{"compound": "isolated system of one neutral sulfur atom and one neutral molybdenum atom", "system": "lowest electronic state found, positive if the Mo end is positive", "method": "scalar-relativistic r²SCAN", "permanent dipole moment (PDM) at R = 0.2 Å [D]": 0.83, "permanent dipole moment (PDM) at R = 0.25 Å [D]": -0.50, "permanent dipole moment (PDM) at R = 0.3 Å [D]": -1.53, "permanent dipole moment (PDM) at R = 0.35 Å [D]": -0.96, "permanent dipole moment (PDM) at R = 0.4 Å [D]": -2.93, "permanent dipole moment (PDM) at R = 0.45 Å [D]": -2.91}
{"compound": "EtSH adsorbed on Ru(0001), with a full layer of H in fcc hollows", "system": "coverage 0.99 per nm², intact", "method": "RPA@PBEsol//r²SCAN+rVV10", "remark": "not checked against measurements", "ΔE_ads (negative means binding) [eV]": -0.24}
{"compound": "cubic Y2O3", "system": "Pt interstitial (Pt_i), in the growth that favours it most, with chemical potentials relative to the elements of 0 eV for Pt", "method": "r²SCAN with HSE06 band edges", "remark": "a lower state may be missing; not checked against measurements", "formation energy ΔE_f with the Fermi level at the center of the bandgap [eV]": 4.02}
{"compound": "otherwise H-covered GaN(0001)", "system": "reaction AlCH3(g) + NH2* → NH(AlH(CH3))* (insertion in a surface bond) at a surface Ga atom, H on three top atoms in four, a neighbouring Ga bears H, 1.05 nm² cell", "method": "transition-state theory on ωB97M-V//r²SCAN+rVV10", "remark": "not checked against measurements; a higher saddle may lie on the way; the surface rearranged as it relaxed", "log10 of the rate constant in s⁻¹ from the adsorbed state at 700 °C": 1.5, "log10 of the rate constant in s⁻¹ from the adsorbed state at 900 °C": 3.5, "log10 of the rate constant in s⁻¹ from the adsorbed state at 1100 °C": 4.9}
{"compound": "clean monoclinic HfO2(-111) surface", "system": "C atom (in C4H12NSi; bonded to 3 H and C; one of 3 alike) of reacted SiH2(NHtBu)2 (split into C4H12NSi (on Hf and O) and C4H10N (on Hf)), coverage 0.76 per nm²", "method": "r²SCAN on r²SCAN+rVV10 geometries", "remark": "other products may be lower", "ground-state Bader charge of C [e]": -0.01, "Bader charge of C with the core hole (hole charge included) [e]": -1.10, "adsorbate Bader electron gain in the core-hole state (overstates charge transfer)": 0.11, "difference between the highest and lowest initial-state C 1s shifts of like atoms [eV]": 0.37}
{"compound": "Zr4NiP", "space_group": "P4/mcc", "system": "r2SCAN structure", "method": "r²SCAN + SOC + Boltzmann transport with a constant mean free path", "remark": "the same calculation in r2SCAN missed its lab check", "apparent carrier conc. n_Hall at 295 K (from magnitude of avg. R_H) [×10²² cm⁻³]": 4.33, "Hall mobility μ_H at 295 K per nanometer of mean free path [cm2/V·s]": 0.782}
{"compound": "amorphous InGaZnO4 of low density (5.24 g/cm³)", "system": "O atom (bonded to 3 In and 1 Ga; 3.57 Å from the defect) at interstitial H (charge -1; as a hydroxyl; nearest metals Ga at 2.5 Å, In at 2.6 Å, In at 2.8 Å, In at 2.8 Å and In at 3.1 Å)", "method": "DFT (r2SCAN)", "remark": "not checked against measurements; a learned potential made the glass; metals trap two of the electrons, and in HSE06 such forms are almost never as stable as charge +1; without the cell's charged background, about 0.2 eV higher per unit of positive charge; with the core hole its sign may differ", "initial-state O 1s core-level binding energy shift relative to the O average in the defect-free film [eV]": 0.18, "ΔE_B(O 1s, initial state) with respect to the same site in the defect-free cell [eV]": 0.17}
{"compound": "bare (0001) surface of α-Al2O3", "system": "surface Al atom (bonded to 3 O and H; 0.3 Å above the adsorbate-free surface's top heavy atom) beside intact adsorbed SiHMe3, coverage 0.73 per nm²", "method": "PBEsol ΔSCF on r²SCAN+rVV10 geometries", "remark": "its lab check passed, but had no case like this; its calibration, in a metal, may not carry over; at best metastable, as a reacted form is lower", "Al 2p3/2 core-level binding energy (CLBE, from the surface's pre-adsorption vacuum level, aligned to one measured peak) [eV]": 78.42}